Task: estimate the r²SCAN+DMFT at 600 K with a fixed double counting result for CuFe2Ge2 (space group Pmma).
Answer: resistivity change with the assumed scattering rate scaled by 0.1 47 %

Q: What does r²SCAN+DMFT at 600 K with a fixed double counting give for dicobalt germanide (space group Pnma)?
A: The resistivity change with the assumed scattering rate scaled by 0.1 is 55 %.

Task: estimate the r²SCAN+DMFT at 600 K result for NiOsO4 (space group Cmmm).
Answer: resistivity change with the assumed scattering rate scaled by 0.1 19 %, paramagnetic-state electron thermal conductivity at 600 K from dynamical mean-field theory 4.2 W/m-K and DMFT-calculated S²/ρ in the PM phase at 600 K 0.3 μW/(cm K²)

Q: What does PBEsol+DMFT at 600 K with a fixed double counting give for Fe5Ge (space group P-3m1) (double counting: fixed, bands: pbesol, kelvin: 600)?
A: The resistivity change with the assumed scattering rate scaled by 0.1 is 5 %, the DMFT-calculated S²/ρ in the PM phase at 600 K is 0.0 μW/(cm K²) and the paramagnetic-state electron thermal conductivity at 600 K from dynamical mean-field theory is 11.1 W/m-K.